Computed values

Q: What does SevenNet-l3i5 (machine-learned potential) give for an In_Te[0] center in In2Te [No. 164] (54-atom supercell, In-rich conditions) (remark: doubtful: it relaxed to a cell whose proportions differ from the given one's by over 8%)?
A: The defect formation energy is 0.50 eV.

Task: estimate the SCAN0 result for ordered Cd0.25Zn0.5Hg0.25Se0.75Te0.25 [No. 8].
Answer: theoretical band gap 1.96 eV

Q: What does vdW-DF-cx give for a (100) slab of PbKF2Br [No. 63] (5.9 Å thick film)?
A: The ionization potential is 6.21 eV.

Q: What does DFT (PBEsol) give for a (0001)-cut slab of Fe6MgGe4 (around 13 Å in thickness, indices relative to the ordered structure's axes, outermost Ge exchanged for Sn)?
A: The net moment is 0.90 μB per atom.

Task: estimate the HSE06+D3(BJ) result for HfTeSCl2 [No. 8].
Answer: median energy of the optical transitions 5.322 eV

Q: What does r²SCAN+D3(BJ) give for a freestanding sheet of GeAsSe [No. 12] (2-layer-thick film)?
A: The cleavage energy is 0.38 J/m².

Q: What does r2SCAN meta-GGA give for Al2Pt3La [No. 191]?
A: The lattice constant a is 5.631 Å and the lattice constant c is 3.963 Å.

Task: estimate the BEEF-vdW result for AuAgLa3 [No. 63].
Answer: density of states within about 0.4 eV of the Fermi level 1.284 states/eV per atom and energy of mixing from La3Au2 and La3Ag2 in the I4/mmm structure 0.272 meV/atom

Task: estimate the vdW-DF result for GaCuHfSc [No. 216].
Answer: net moment 0.00 μB per atom

Q: What does MVS give for a V_Ta[0] center (3-fold site) in ordered Ta0.5Nb0.5C [No. 157] (supercell of 36 atoms)?
A: The density of states within about 0.4 eV of the Fermi level is 0.379 states/eV per atom.

Q: What does MACE-MPA-0 (machine-learned potential) give for Zn4CdMgO6 [No. 12]?
A: The energy of formation is -1.59 eV per atom.

Q: What does DFT-LDA give for the (100) surface of RhCo [I41/amd] (7.2 Å film)?
A: The net moment is 0.97 μB per atom.

Task: estimate the DFT (PBEsol) result for a W_Nb center in NbTa2Si2 [No. 127] (site fraction 1/6).
Answer: density of states within about 0.4 eV of the Fermi level 0.559 states/eV per atom

Task: estimate the HSE06 hybrid DFT result for a V_Al[0] center (site 1 of 5) in ordered In0.125Al0.875P0.125As0.875 [No. 8] (supercell of 32 atoms).
Answer: theoretical widest gap near the Fermi level 1.281 eV and theoretical gap between filled and empty levels 0.000 eV

Task: estimate the DFT (PBEsol) result for a (11-20) slab of Ti2WSiC4 [No. 156] (6.5 Å thick film).
Answer: ionization potential 4.04 eV

Task: estimate the r²SCAN+rVV10 result for a (0001) slab of Al2Nb2Ti3 [No. 166] (13.3 Å thick film).
Answer: work function 3.15 eV